DFT results

Crystal	Space group	Case	Method	Remark	Result	experiment
Ti3CN2	Cmmm	-	r2SCAN meta-GGA	-	enthalpy of formation -1.7 eV/atom	-
omega-phase titanium(0001) surface	-	10.4 Å slab	DFT (PBE)	-	mean density of states in a window of roughly ±0.2 eV centred on E<sub>F</sub> 1.397 states/eV per atom	-
In2GaAs3	Cm	neutral In vacancy (site 3 of 4), 36-atom cell, from the pure elements	r2SCAN+rVV10	doubtful: it includes the strain energy of another functional's geometry	defect formation energy 3.9 eV	-
ferroelectric lithium niobate	-	Hf<sub>Nb</sub>, substitution level 1/8	DFT (PBEsol)	doubtful	cell spin magnetic moment 0.999 Bohr magnetons	-
AlGa<sub>4</sub>As<sub>5</sub>	Cm	-	r2SCAN meta-GGA	-	average electron effective mass 0.06 m₀	-
ZnMgSe<sub>2</sub>	P6<sub>3</sub>mc	-	vdW-DF-cx	-	average electron effective mass 0.13 m₀	-
Zr<sub>3</sub>WSe<sub>8</sub>	Pmm2	-	GFN1-xTB (tight binding)	doubtful: it relaxed to a cell whose proportions differ from the given one's by over 8%	mean atomic volume 23 Å3/atom	-
GeSi2N4	Pm	In substituting for Ge (site 2 of 2), 1 in 4	DFT (PBEsol)	doubtful: the moment doesn't fit the electron count, so bands are partly filled on this k-mesh	cell spin magnetic moment 0.664 Bohr magnetons; largest atomic spin magnetic moment 0.157 Bohr magnetons	-
zirconium diarsenide (ZrAs<sub>2</sub>)	Pnma	(0 0 1) face, 4.5 Å slab	DFT (PBEsol)	doubtful	mean density of states in a window of roughly ±0.2 eV centred on E<sub>F</sub> 0.135 states/eV per atom	-
trivanadium silicide (V<sub>3</sub>Si)	P4<sub>2</sub>/mmc	Ta<sub>V</sub> (next to 4 Si and 10 V), 16.7% Ta doping, +1.5% biaxial strain in the (001) plane	DFT (PBEsol)	doubtful	mean density of states in a window of roughly ±0.4 eV centred on E<sub>F</sub> 1.091 states/eV per atom	-
MoSSe	P3m1	V<sub>Mo</sub><sup>×</sup> (site 1 of 4), 36 atoms per supercell	DFT-LDA	-	largest atomic spin magnetic moment 0.000 Bohr magnetons	-
SiSn	F-43m	-	GFN1-xTB (tight binding)	-	longitudinal wave velocity of the polycrystalline aggregate 4.641 km s⁻¹; transverse wave speed c<sub>T</sub> in a polycrystalline solid 2.320 km s⁻¹; Debye temperature from elastic wave velocities 256.9 K	-
θ-CuAl<sub>2</sub>	I4/mcm	-	DFT (PBEsol)	-	cell length a 5.996 angstrom; cell length c 4.832 angstrom; theoretical density 4.492 g/cm³; mean distance to the closest neighbouring atom 2.511 angstrom; shortest interatomic distance 2.416 angstrom	a = 6.052, c = 4.87 Å (tetragonal), density = 4.36 g/cm³ (θ)
FeZr<sub>6</sub>S<sub>2</sub>	P-62m	-	r2SCAN meta-GGA	-	mean density of states in a window of roughly ±0.4 eV centred on E<sub>F</sub> 0.751 states/eV per atom	-
Ni3RuAl4	Im-3m	-	DFT (PBEsol)	-	bulk modulus B<sub>0</sub> 185 GPa	-
PZT 50/50 (Pb<sub>2</sub>ZrTiO<sub>6</sub>)	Pm	V<sub>O</sub><sup>×</sup> (next to 2 Ti), 30-atom simulation cell, with respect to the elemental phases	rSCAN	doubtful: it includes the strain energy of another functional's geometry	defect formation energy 5.1 eV	-
TiHfCN	R3m	neutral O interstitial, 28-atom cell, from the pure elements	MACE-MPA-0 (machine-learned potential)	-	defect formation energy 0.4 eV	-
NbS	P-6m2	(11-20) surface, 4.9 Å film	DFT (PBEsol)	-	work function 4.0 eV	-
actinium dihydride (AcH<sub>2</sub>)	Fm-3m	V<sub>H</sub><sup>×</sup>, 48-atom host supercell, H-rich regime	DFT (PBEsol)	-	defect formation energy 1.4 eV	-
Cd<sub>3</sub>ZnSe<sub>4</sub>	I-42m	free-standing 2D crystal, thickness of 2 layers	DFT-LDA	-	calculated VBM–CBM gap 1.3 eV	-
BiSb<sub>3</sub>Se<sub>2</sub>Te<sub>4</sub>	Cm	free-standing 2D crystal, thickness of 2 layers	PBE+D3(BJ)	-	cleavage energy E<sub>cl</sub> 0.5 J m-2	-
Sn<sub>2</sub>ZrSe<sub>5</sub>S	-	free-standing 2D crystal	DFT (PBE)	doubtful: it includes the strain energy of another functional's geometry	mixing energy relative to isostructural ZrSn<sub>2</sub>S<sub>6</sub> and ZrSn<sub>2</sub>Se<sub>6</sub> sheets -12.05 meV per atom	-
alpha-gallium nitride	-	Zn<sub>Ga</sub>, x_Zn = 25%	DFT (PBEsol)	doubtful	cell spin magnetic moment 0.220 Bohr magnetons; largest atomic spin magnetic moment 0.059 Bohr magnetons	-
CoMoTi(0 1 0) surface	Ima2	11.7 Å slab	MACE-MPA-0 (machine-learned potential)	-	surface energy per unit area 2.6 J m-2	-